Calculated properties

Compound; Symmetry; Case; Functional; Remark; Result
(112̄0)-oriented InGaAlSb₃ surface; P3m1, no. 156; 6.6 Å thick film; DFT-PBEsol; -; CBM depth below vacuum 4.70 eV
(112̄0)-oriented GeSi₅ surface; P3m1, no. 156; hydrogen-terminated film, 7.8 Å thick; PW91; doubtful: it includes the strain energy of another functional's geometry; surface formation energy with respect to the bulk and H₂ molecules 0.041 J/m2
zinc-blende HfC; -; neutral carbon monovacancy (V_C), in the carbon-rich limit, using a cell of 32 atoms; DFT-PBEsol; -; E_f 1.01 eV
ordered Al₀.₅Ga₀.₅N; P4̄m2, no. 115; -; HSE06@PBE; -; "computed largest energy gap near the Fermi level 4.106 eV; computed HOMO-LUMO energy gap ΔE_HL 4.106 eV"
ZrC; P6₃/mmc, no. 194; -; DFT-PBE; -; computed band-gap energy 0.00 eV
RuNiAl2; P4/mmm; (110) surface, 8.4 Å film; DFT-PBEsol; -; WF 4.87 eV
W3MoSe6Te2; P-6m2; neutral Mo-on-Te antisite, 36-atom cell; rev-vdW-DF2; -; "mean radial shift ⟨Δr⟩ of the defect's first neighbours (negative if inward) -0.178 Å; maximum atomic displacement in the host lattice 0.191 Å"
W2MoS5Se; Cm; -; SevenNet-0+D3(BJ) (machine-learned potential); -; volume per atom 17.7 Å³ per atom